DFT results

HfSiGe2O8 (space group P-1), P-1 order with 50% unlike pairs
functional: LDA
remark: doubtful: it includes the strain energy of another functional's geometry
energy relative to the C2/m ordering with 67% unlike pairs: 15.66 meV/atom

CsAgAu2Se2 (cesium silver gold selenide) (space group P-1)
functional: r2SCAN
energy relative to the C2/m ordering with 67% unlike pairs: 0.025 meV/atom

HfSnPt2S8 (hafnium tin platinum sulfide) (space group C2/m), C2/m order with 33% unlike pairs
functional: LAK
remark: doubtful: it includes the strain energy of another functional's geometry
energy relative to the C2/m ordering with 67% unlike pairs: -30.27 meV/atom

FrAgCu2S2 (francium silver copper sulfide) (space group C2/c), P-1 order
functional: mBEEF
remark: doubtful: it includes the strain energy of another functional's geometry
energy relative to the C2/m ordering with 67% unlike pairs: 0.594 meV/atom

HfZn3AlGa2 (space group P1)
functional: r2SCAN+SOC
remark: doubtful: it includes the strain energy of another functional's geometry
energy relative to the C2/m ordering with 67% unlike pairs: 2.371 meV/atom

In3TiSn2O6 (indium titanium tin oxide) (space group C2/m), C2/m order with 56% unlike pairs
functional: MACE-MPA-0 (machine-learned potential)
energy relative to the C2/m ordering with 67% unlike pairs: -1.064 meV/atom

Fr3CuAg2Bi2 intermetallic (space group P-1), P-1 order with 67% unlike pairs
functional: HSE12
remark: doubtful: it includes the strain energy of another functional's geometry
energy relative to the C2/m ordering with 67% unlike pairs: -1.212 meV/atom

Cu6Ba3SiGe2 (space group C2/c)
functional: HSEsol
remark: doubtful: it includes the strain energy of another functional's geometry
energy relative to the C2/m ordering with 67% unlike pairs: -0.162 meV/atom